Simulation summary

[r2SCAN+rVV10] CsCaPS4 (space group P21/m): electron mass parallel to the b-axis = 0.52 m₀, electron effective mass at 16° from c* = 0.95 m₀, electron effective mass me* at 16° from a = 1.5 m₀
[r2SCAN+U] triclinic ordered K0.5Na0.5NpBr4 (space group P-1): energy separation between the spin-up and spin-down valence band maxima = 1.37 eV, opposite-spin conduction band edge above the CBM = 0.73 eV
[DFT (r2SCAN)] cubic Ni3Al15Ge4 (space group Im-3m): principal EFG component Vzz at the Ni site = 0.53 ×10²¹ V/m², (Vxx − Vyy)/Vzz at the Ni site = 0.00, abs(CQ) for Ni = 2.07 MHz, highest nuclear quadrupole resonance frequency of nickel = 1.04 MHz, principal EFG component Vzz at the Ge site = 6.47 ×10²¹ V/m², (Vxx − Vyy)/Vzz at the Ge site = 0.00
[DFT (r2SCAN)] tetragonal Y5IrZn4 (space group P4/mmm): CIELAB lightness L* = 74, a* value = 1, CIELAB yellow-blue coordinate b* = 1, C* (CIELAB color) = 2
[hybrid DFT (HSE06)] triclinic Ag3Mo3O9(AsO4) (space group P-1): calculated direct gap Eg^dir = 2.84 eV, bandgap calculated with spin–orbit coupling (SOC) = 2.78 eV
[DFT (r2SCAN)] cubic HfFeRhAl (space group F-43m): magnetic moment per atom = 0.00 μB/atom
[r2SCAN+U] trigonal CaAgMnCl6 (space group P-31c): closest Mn–Cl contact distance = 2.46 angstrom, closest Ag–Cl contact distance = 2.68 angstrom, closest Ca–Cl contact distance = 2.73 angstrom
[r2SCAN+U] K2Mn(CO3)2 (space group R-3m): magnetic moment per atom = 0.00 μB/atom